First-principles data

We ran r2SCAN meta-GGA on SbSe glass (atomic ratio Sb:Se = 29:71) and found that its static relative permittivity is 19.948.

When SbTeSe glass (atomic ratio Sb:Te:Se = 8:82:10) is calculated with r2SCAN meta-GGA, the static relative permittivity is 27.103.

We ran r2SCAN meta-GGA on Ta–Bi–O glass (24.5 at.% Ta, 5.7 at.% Bi and 69.8 at.% O) (remark: a learned potential made the glass) and found that its static relative permittivity is 21.648.

We ran r2SCAN meta-GGA on amorphous As8Te84Se8 and found that its static relative permittivity is 30.961.

When SbSeS glass (atomic ratio Sb:Se:S = 17:73:10) is calculated with r2SCAN meta-GGA, the static relative permittivity is 11.630.

We ran r2SCAN meta-GGA on SbTeSe glass (atomic ratio Sb:Te:Se = 17:51:32) and found that its static relative permittivity is 34.221.

We ran r2SCAN meta-GGA on SbSe glass (atomic ratio Sb:Se = 19:81) and found that its static relative permittivity is 11.901.

We ran r2SCAN meta-GGA on SbS glass (atomic ratio Sb:S = 19:81) and found that its static relative permittivity is 8.024.

We ran r2SCAN meta-GGA on Ti–La–Bi–O glass (14.8 at.% Ti, 13.7 at.% La, 8.5 at.% Bi and 63 at.% O) (remark: a learned potential made the glass) and found that its static relative permittivity is 26.121.

When amorphous Sb19As15Se66 is calculated with r2SCAN meta-GGA, the static relative permittivity is 15.860.

We ran r2SCAN meta-GGA on AsTe glass (atomic ratio As:Te = 41:59) and found that its static relative permittivity is 22.425.

We ran r2SCAN meta-GGA on amorphous Zr29Pb23Bi17Te31 oxide (remark: a learned potential made the glass) and found that its static relative permittivity is 21.576.

We ran r2SCAN meta-GGA on SbTeSe glass (atomic ratio Sb:Te:Se = 17:47:36) and found that its static relative permittivity is 26.044.

When SbS glass (atomic ratio Sb:S = 32:68) is calculated with r2SCAN meta-GGA, the static relative permittivity is 13.779.

We ran r2SCAN meta-GGA on amorphous Bi58Hf24Ta18 oxide (remark: a learned potential made the glass) and found that its static relative permittivity is 28.820.

We ran r2SCAN meta-GGA on AsTe glass (atomic ratio As:Te = 26:74) and found that its static relative permittivity is 25.246.

We ran r2SCAN meta-GGA on amorphous As11Se61Te28 and found that its static relative permittivity is 14.913.

When Bi–Ba–O glass (27.6 at.% Bi, 15.5 at.% Ba and 56.9 at.% O) is calculated with r2SCAN meta-GGA (remark: a learned potential made the glass), the static relative permittivity is 18.652.

We ran r2SCAN meta-GGA on SbSe glass (atomic ratio Sb:Se = 27:73) and found that its static relative permittivity is 15.803.

When Bi–Nb–O glass (25 at.% Bi, 10.7 at.% Nb and 64.3 at.% O) is calculated with r2SCAN meta-GGA (remark: a learned potential made the glass), the static relative permittivity is 33.017.

When AsSbSe glass (atomic ratio As:Sb:Se = 7:9:84) is calculated with r2SCAN meta-GGA, the static relative permittivity is 10.547.

We ran r2SCAN meta-GGA on AsTe glass (atomic ratio As:Te = 15:85) and found that its static relative permittivity is 26.473.

When amorphous Sb18Se51Te31 is calculated with r2SCAN meta-GGA, the static relative permittivity is 21.510.

We ran r2SCAN meta-GGA on amorphous As15Te33S26Se26 and found that its static relative permittivity is 13.734.